First-principles data

r2SCAN predicts that hexagonal titanium diboride (TiB2) (space group P6/mmm) (AlB2-type structure, in tension along [10-10], other stresses relaxed) has a shortest B-B distance (among the unstrained crystal's neighbours, at the highest stress) of 1.73 Å, a longest B-B distance (among the unstrained crystal's neighbours, at the highest stress) of 2.14 Å, a shortest Ti-B distance (among the unstrained crystal's neighbours, at the highest stress) of 2.42 Å and a longest Ti-B distance (among the unstrained crystal's neighbours, at the highest stress) of 2.49 Å.